Simulation summary

Compound	Symmetry	System	Functional	Result
Fe2Ni7	P-31m	Mn substituting for Ni (next to 6 Fe and 6 Ni), 1 in 21	r²SCAN	lattice parameter a 4.324 Å; unit-cell parameter c 6.078 Å; average bond length at the dopant site (12 nearest neighbors) 2.523 Å; lattice volume change on a per-atom basis 1.167 %
PbSn2HgTe4	Pmmm	Cu substituting for Sn, 1 in 8	r²SCAN	lattice parameter a 4.452 Å; cell length b 6.285 Å; unit-cell parameter c 8.971 Å; lattice volume change on a per-atom basis -1.478 %
Ag5SeTe2	#15	-	r²SCAN	lattice parameter a 4.639 Å; cell length b 13.68 Å; unit-cell parameter c 13.21 Å; density 6.921 g/cm3; mean NN distance 2.659 Å; lattice angle β of the conventional cell 90.84 degrees
inverse Heusler CoMn2Si	-	-	PBEsol	lattice parameter a 5.548 Å; density 7.656 g/cm3; mean NN distance 2.403 Å; mean nearest-neighbour (NN) distance of manganese for a coordination number of 8 2.403 Å
BSc6Se5	#12	phosphorus on the selenium site (site 3 of 3), 1-in-15 replacement	r²SCAN	lattice parameter a 6.627 Å; cell length b 11.41 Å; unit-cell parameter c 6.575 Å; average bond length at the dopant site (6 nearest neighbors) 2.675 Å; lattice volume change on a per-atom basis -0.613 %
Y6IrO12	R-3	-	PBEsol	lattice parameter a 9.699 Å; unit-cell parameter c 9.267 Å
AlIr2W	#123	-	r²SCAN	lattice parameter a 2.838 Å; unit-cell parameter c 7.022 Å; density 17.48 g/cm3; mean NN distance 2.626 Å; mean nearest-neighbour (NN) distance of iridium for a coordination number of 12 2.725 Å
Ga3AlP4	P3m1	Ni substituting for Al (site 1 of 2), 1 in 6	r²SCAN	lattice parameter a 3.839 Å; unit-cell parameter c 25.32 Å; average bond length at the dopant site (4 nearest neighbors) 2.267 Å; lattice volume change on a per-atom basis -0.708 %
HfFe4Ge6	I-42m	Ta substituting for Hf, 1 in 4	r²SCAN	lattice parameter a 6.063 Å; unit-cell parameter c 8.656 Å; average bond length at the dopant site (16 nearest neighbors) 3.007 Å; lattice volume change on a per-atom basis -0.244 %
Ag4Sr	#139	-	r²SCAN	lattice parameter a 4.378 Å; unit-cell parameter c 12.11 Å; density 7.425 g/cm3; mean NN distance 2.852 Å; smallest interatomic separation 2.678 Å
1T-S2V	-	gallium on the vanadium site, 1-in-9 replacement	r2SCAN+D3(BJ)	lattice parameter a 3.275 Å; unit-cell parameter c 5.679 Å; average bond length at the dopant site (6 nearest neighbors) 2.396 Å; lattice volume change on a per-atom basis 1.343 %
P5Sb	#8	tellurium on the phosphorus site (site 2 of 5), 1-in-30 replacement	r2SCAN+D3(BJ)	lattice parameter a 12.76 Å; cell length b 3.574 Å; unit-cell parameter c 5.640 Å; average bond length at the dopant site (3 nearest neighbors) 2.709 Å; lattice volume change on a per-atom basis -0.651 %
Al8YZr3	#156	titanium on the zirconium site (next to 12 Al, 3 Y and 1 Zr), Ti doping level: 16.7%	r²SCAN	lattice parameter a 5.307 Å; unit-cell parameter c 8.861 Å; average bond length at the dopant site (16 nearest neighbors) 3.171 Å; lattice volume change on a per-atom basis -1.028 %
AuMg7	#225	-	r²SCAN	lattice parameter a 8.722 Å
BaPtSrZn	#160	magnesium on the strontium site, 1-in-7 replacement	r²SCAN	lattice parameter a 4.457 Å; unit-cell parameter c 24.24 Å; average bond length at the dopant site (6 nearest neighbors) 2.880 Å; lattice volume change on a per-atom basis -1.866 %
AgCuPt2Sc4	#166	-	r²SCAN	lattice parameter a 4.662 Å; unit-cell parameter c 22.88 Å